Task: estimate the LAK on r2SCAN geometries result for MgZnO2 (Pmc21) with Mo on 12.5% of the Zn sites (2.6×10²¹ cm⁻³) (ordered alloy, periodic array of neutral dopants, at the undoped r2SCAN lattice, site symmetry m, no spin-orbit coupling) (remark: not checked against measurements; the host is distorted throughout the cell; another form is close in energy, and other methods may prefer it; the valence band edge is ill-defined).
Answer: minority-channel Mo d-level centroid in the conduction band, E − E_VBM 5.20 eV, lowest energy of the minority-spin Mo d-like level lying in the conduction band, measured from the valence-band maximum 4.07 eV, highest energy of the minority-spin Mo d-like states in the conduction band above the top of the valence band 8.06 eV, minority-spin Mo d-level occupancy in the CB 0.0 % and fraction of the minority-spin Mo d conduction-band state localized on Mo 58 %